Calculated properties

Q: What does GGA-PBEsol give for SnIn$_{2}$Cu$_{6}$Rh$_{3}$ (space group C2/m, no. 12)?
A: The K$_{0}$ is 168 GPa.

Task: estimate the PET-MAD-S 1.6+D3(BJ) (machine-learned potential) result for BaSbBiO$_{6}$ (space group P312, no. 149).
Answer: K$_{0}$ 88 GPa

Q: What does r²SCAN give for δ-NiIn (space group Pm-3m)?
A: The K$_{0}$ is 137 GPa.

Experimentally, MnSiO3 (clinopyroxene P21/c) has a bulk modulus of 102 GPa.
Task: estimate the PET-OMat-S (machine-learned potential) result for MnSiO$_{3}$ (space group R$\bar{3}$, no. 148).
Answer: K$_{0}$ 180 GPa

Q: What does PET-OMat-S (machine-learned potential) give for Pb$_{2}$SnSi (space group R3m, no. 160)?
A: The K$_{0}$ is 36 GPa.

Task: estimate the PET-MAD-S 1.6 (machine-learned potential) result for ZrTaAlC (space group P-6m2).
Answer: K$_{0}$ 137 GPa

Task: estimate the rVV10 result for VMoS$_{2}$Se$_{2}$ (space group P3m1, no. 156).
Answer: K$_{0}$ 51 GPa

Task: estimate the MACE-MPA-0 (machine-learned potential) result for Mo4InB2P (space group P-6m2).
Answer: K$_{0}$ 170 GPa

When KCl (Fm-3m) is measured, the bulk modulus is 18.1 GPa.
Q: What does GGA-PBEsol give for sylvite (KCl)?
A: The K$_{0}$ is 19 GPa.

Q: What does GGA-PBEsol give for Zr$_{3}$HfCN$_{2}$ (space group Imm2, no. 44)?
A: The K$_{0}$ is 217 GPa.

Q: What does GGA-PBEsol give for ZnHg$_{2}$BeS$_{4}$ (space group P3m1, no. 156)?
A: The K$_{0}$ is 67 GPa.

Q: What does HSE give for AlGaLa (space group P6$_{3}$/mmc, no. 194)?
A: The K$_{0}$ is 68 GPa.